Simulation summary

r2SCAN+rVV10 predicts that rhombohedral Re3SiAs6 (R-3m, No. 166) has a V/N of 16.5 Å3/atom.